Q: What does PBEsol ΔSCF on r2SCAN+rVV10 geometries give for a Sb atom (in C4H12N2Sb; bonded to 2 N, and to O of the surface) of the adsorbed product of the step O-H* + Sb(NMe2)3 → O-Sb(NMe2)2* + HNMe2 on α-cristobalite SiO2(101) with 4.9 single silanols per nm² (coverage 0.61 per nm²) (remark: its lab check passed, but had no case like this; its calibration, in a metal, may not carry over; the product may have lower forms; less sure, as electrons probably drifted into a level that the hole pulls down)?
A: The Sb 3d5/2 core ionization energy (relative to the vacuum level of the surface with no adsorbate, calibrated using one experimental peak) is 535.60 eV.